Calculations on cubic CaCeReH6 (space group F-43m) with r2SCAN yield an E_f of -0.61 eV/atom. With r2SCAN, we obtain for orthorhombic Dy4Se7 (space group Pban) (remark: 4f moments left out; the magnetic order is undecided) a largest atom-resolved magnetic moment of 0.20 μB, a saturation magnetization of 0.02 T, a spin polarization ratio at the Fermi energy (absolute value) of 23 % and an E(lowest non-FM order) − E(FM) of -2 meV per magnetic atom. Calculations on monoclinic Cs15NaTa8I48 (space group Cm) with HSE06 yield a calculated electronic band gap of 0.96 eV. With r2SCAN, we obtain for orthorhombic Ba4Cu2O7 (space group Cmmm) a compression modulus of 48 GPa. With r2SCAN, we obtain for tetragonal CaCu4Ga2 (space group P4_2/mnm) a total magnetic moment per atom of 0.00 μB/atom. Calculations on a neutral vacant Ag site (Va_Ag) in tetragonal Ag2HgGeS4 (space group I-42m) with r2SCAN yield a total magnetic moment change ΔM upon vacancy formation of 0.00 μB. With r2SCANh, we obtain for half-Heusler ZrIrAs a calculated direct band gap of 1.20 eV, a calculated Eg^SOC of 1.00 eV, a ρ_calc of 10.45 g/cm³ and an energy relative to competing phases of -85 meV atom⁻¹. Calculations on orthorhombic Y2NiGaSn5 (space group Amm2) with PBEsol yield a mean atomic volume of 23.1 A^3/atom. With r2SCAN, we obtain for triclinic Al7RhRu8O32 (space group P-1) (remark: the magnetic order is undecided) a largest atom-resolved magnetic moment of 1.39 μB, a saturation magnetization of 0.00 T and a spin polarization ratio at the Fermi energy (absolute value) of 0.00 %. With r2SCAN, we obtain for tetragonal K2CuTaO4 (space group P4/mmm) an E_f of -2.23 eV/atom. Calculations on KNa3Al4S6 (space group C2/m) with r2SCAN+rVV10 yield a shear modulus of 27 GPa and a Young modulus of 65 GPa. Calculations on Sc3Zr2In3 (space group P63/mcm) with r2SCAN yield an E_f of -0.39 eV/atom. Calculations on hexagonal Sc2TlC (space group P6_3/mmc) with r2SCAN yield a total magnetic moment per atom of 0.00 μB/atom. With the study of doping limits (r2SCAN+rVV10, against HSE06's band edges), we obtain for orthorhombic Ag2CdGeS4 (space group Pna2_1) an n-type dopability limit below the conduction-band minimum (CBM) of 0.48 eV and a Fermi-level limit for hole doping, measured upward from the top of the valence band of 0.47 eV. With r2SCAN+rVV10, we obtain for SmOI (space group P4/nmm) a ρ_calc of 6.60 g/cm³ and an energy relative to competing phases of -204 meV atom⁻¹. With r2SCAN, we obtain for the (1 0 1) face of orthorhombic NbMoC (space group Fdd2) a surface energy per unit area of 2.64 J/m².